Simulation summary

O at the Σ3(111)[1-10] coherent twin boundary in fcc Rh, interstitial, 5.33 solute atoms per nm² by r2SCAN (remark: the solute's site lies off the boundary plane) -> closest O-Rh approach 1.92 Å, Bader charge on the oxygen solute -0.87 e, GB expansion along the plane normal, referenced to the clean GB 0.45 Å